DFT results

- cobalt silicide CoSi (P2$_1$3), chlorine trapped by the silicon vacancy, Cl next to 7 Co and 3 Si: r2SCAN meta-GGA (remark: rough, from a coarse k-mesh) relaxation volume 6.6 Å3
- bare MgO(100) surface, ordered monolayer of the thiol C12H26S (R-SH → RS* + H*, R = dodecyl, H* on a surface anion), 3.25 molecules per nm², 2 per cell: optB88-vdW on rev-vdW-DF2 geometries (remark: not checked against measurements; protons moved, so the layer isn't quite the equation's product) per-molecule reaction energy ΔE$_r$ (from the uncoated surface and gaseous reactant, ΔE$_r$ < 0 favorable) -1.91 eV
- OH on Se's site in free-standing monolayer GeSe (puckered): HSE06 hybrid DFT (remark: not checked against measurements) formation energy when neutral (from O2 gas, H2 gas and solid Se) -0.60 eV
- 4H-CSi, defect pair of Cl at the C position and vanadium at the Si position, 4H polytype, charge +2, spin 1, on the quasi-cubic site of C and the quasi-cubic site of Si, about C3v symmetry, nucleus: Si with 4 C at 1.85 to 1.93 Å, 2.68 Å from the atom with the most spin, mean of 3 alike: HSE06 hybrid DFT site spin magnetisation (Voronoi-cell integration) 0.016 electrons, s contribution to the site's PAW-sphere spin magnetisation 0.004 electrons, d-projected spin magnetization within the atom's PAW sphere 0.006 electrons
- a single H adatom on Ir(100): r²SCAN+rVV10 (remark: this method missed its lab check on barriers) E$_a$ for hopping along the fast-diffusion direction 0.123 eV
- Ga-Zn-O in the amorphous phase (Ga:Zn at. ratio 1:1), Ga atom (bonded to 5 O at 1.90 to 2.05 Å), defect-free, quenched sample 4: r²SCAN with semicore states (remark: such values missed their lab check; a learned potential made the glass) quadrupole interaction constant C_Q of the ⁷¹Ga nucleus 10.7 MHz
- cubic Sc2O3 (Ia-3), N on O's site next to Zr on Sc's site, charge -2, C1 symmetry, local vibrational mode: the only one: r2SCAN meta-GGA (remark: may lie within the host's longitudinal optical band) KE(defect N)/KE(mode) 0.30, fraction of the mode's kinetic energy on a nearby O atom 0.12, angular deviation from ⟨100⟩ of the motion of the nitrogen atom in the defect 19 degrees
- aqueous conversion of [Zr(C3H6NO3)(OH)3(H2O)] (distorted octahedral, singlet, ligand bound by 1 amine N and 1 carboxyl O, protonated at alcohol O) to [Zr(C3H6NO3)(OH)3] (octahedral, singlet, ligand bound by 1 alcohol OH, 1 amine N and 1 carboxyl O, protonated at coordinated alcohol O), balanced by liquid water; ligand, in any protonation state: L-serinate: PBE0-D3(BJ)/SMD//B3LYP-D4 with no outer waters (remark: not checked against measurements) standard Gibbs energy change at 25 °C -1.8 kJ/mol